First-principles data

CoSO4 (Pmn21)
functional: r2SCAN+U
field gradient Vzz (Co): 8.59 ×10²¹ V/m²
field gradient's asymmetry (Co): 0.74
quadrupole coupling size (Co): 87.3 MHz
highest NQR line (Co): 17.6 MHz
field gradient Vzz (S): -2.68 ×10²¹ V/m²
field gradient's asymmetry (S): 0.04

Sc4GaC2S (P-6m2)
functional: r2SCAN meta-GGA
field gradient Vzz (S): 2.64 ×10²¹ V/m²
field gradient's asymmetry (S): 0.00
quadrupole coupling size (S): 4.42 MHz
highest NQR line (S): 2.21 MHz

Lu7YO12 (I212121)
functional: r2SCAN meta-GGA
field gradient Vzz (Y): -7.26 ×10²¹ V/m²
field gradient's asymmetry (Y): 0.60

Sc2MgGaN (P4/mmm)
functional: r2SCAN meta-GGA
field gradient Vzz (N): 1.76 ×10²¹ V/m²
field gradient's asymmetry (N): 0.00
quadrupole coupling size (N): 0.871 MHz
highest NQR line (N): 0.654 MHz